First-principles data

| formula | space group | case | functional | cell volume per atom [Å^3/atom] |
|---|---|---|---|---|
| Fe2CoNi2 intermetallic | I4mm, No. 107 | - | PET-OMat-S (machine-learned potential) | 11.4 |
| ordered Si0.5Sn0.5 | P3m1, No. 156 | +1.5% (0001) biaxial strain | MACE-MPA-0 (machine-learned potential) | 27.9 |
| Ti2TaNbRu4 | P4/mmm | +2.4% biaxial strain in the (001) plane | PET-MAD-S 1.6 (machine-learned potential) | 15.7 |
| CoAl2 intermetallic | P-3m1, No. 164 | at a pressure of 4 GPa | SevenNet-0 (machine-learned potential) | 13.4 |
| In2SeS | Cm | - | PBE+D3(BJ) | 27.5 |
| rubidium silver telluride (Rb5AgTe3) | P-62m, No. 189 | at a pressure of 2 GPa | LDA | 37.6 |
| CSi3O8 | C2/m | - | LDA | 7.4 |
| La2Mn2O3Se2 | I4/mmm | -3% uniaxial strain along [100] | GGA-PBEsol | 17.0 |